First-principles data

Q: What does HSE06 (relaxed in HSE06) give for (H2)_i in low-density a-InGaZnO4 (ρ = 4.75 g cm⁻³) (mean across sites adjacent to voids) (remark: a learned potential made the glass; not checked against measurements)?
A: The lowest single-hop barrier (charge 0, from H2 to one H on metal and a hydroxyl) is 0.37 eV.